Calculated properties

- bare TiN(100), TiI4 adsorbed on a full inhibitor layer of aniline (bound by aniline → C6H6N* + ½ H2; 4.5 per nm²), less one molecule per cell,, 1.78 nm² cell: transition-state theory on r²SCAN+rVV10 (remark: not checked against measurements; with estimated vibrations) Arrhenius Ea for molecular desorption at 400 °C 0.58 eV, lg(A/s⁻¹) for desorption of the undissociated molecule, T = 400 °C 17.4, log10(k_des/s⁻¹) for molecular desorption at 250 °C 11.8, log10(k_des/s⁻¹) for molecular desorption at 400 °C 13.0
- pristine Mo(110), reaction Ta(NtBu)(NMe2)3 → Ta(NtBu)(NMe2)2* + NMe2* (Ta(NtBu)(NMe2)3 = (tert-butylimido)tris(dimethylamido)tantalum) at a full inhibitor layer of butanethiol (bound by BuSH → C4H9S* + ½ H2; 5.9 per nm²), 1.54 nm² supercell, gas pressure 10 Pa: transition-state theory on r²SCAN+rVV10 (remark: not checked against measurements; from a constrained structure, not a true saddle; with estimated vibrations) log10 A (s⁻¹), reaction from the adsorbed state, 250 °C 9.7, log10 of the forward rate constant from the adsorbed state (s⁻¹) at 250 °C -68.2
- a-SiO2:OH (4.1 per nm²) with O-Ru(cymene)(chd·H)* from the O-H* + Ru(cymene)(chd) step, reaction Ru(cymene)(chd·H)* + H2 → Ru(chd·H)(H2)* + cymene (with further changes of bonds), 1.45 nm² periodic slab model: r²SCAN+rVV10 (remark: one patch of a glass that a learned potential made; other bonds change too; the precursor's own reaction is doubtful; the slab has a lower form) product-state length of the newly formed Ru–H bond 1.74 Å
- pristine W(110), reaction Ru(EtCp)2 → Ru(EtCp)* + EtCp* (Ru(EtCp)2 = bis(ethylcyclopentadienyl)ruthenium) at a full inhibitor layer of butanethiol (bound by BuSH → C4H9S* + ½ H2; 6.1 per nm²), less one molecule per cell,, 1.48 nm² supercell, gas pressure 10 Pa: transition-state theory on r²SCAN+rVV10 (remark: not checked against measurements; a structure isn't fully relaxed; from a constrained structure, not a true saddle; the final products' energy is unknown; the reference layer relaxed to a lower form; with estimated vibrations) log10 of the net rate per site in s⁻¹ at 150 °C, for this reaction in the absence of competing ones -50.8, log10 of the net rate per site in s⁻¹ at 250 °C, for this reaction in the absence of competing ones -41.5, log10 of the net rate per site in s⁻¹ at 350 °C, for this reaction in the absence of competing ones -35.1